| Compound | Symmetry | System | Method | d_min(He-N) [Å] | d_min(He-Hf) [Å] | Shortest distance from He to any N site of the undistorted host lattice [Å] |
|---|---|---|---|---|---|---|
| cubic HfN | Fm-3m | point defect He_i, energetically preferred site, He with 4 N and 4 Hf neighbors | DFT-r2SCAN | 2.02 | 2.07 | 1.95 |